DFT results

PBEsol gives Li3BaCd2 [P6/mmm] (wavelength: 555, thickness: 10) a polarised reflectance contrast ΔR at 555 nm of 25 points.